First-principles data

monoclinic CuNiGe3O8 (space group #8), -2.25% (100) biaxial strain | PBEsol+SOC | net magnetic moment 0.23 μB/atom
tetragonal MgCdSe2 (space group #123) | WC | density of states within about 0.2 eV of the Fermi level 0.161 states/eV per atom | mean Fermi velocity 3.153 10⁵ m/s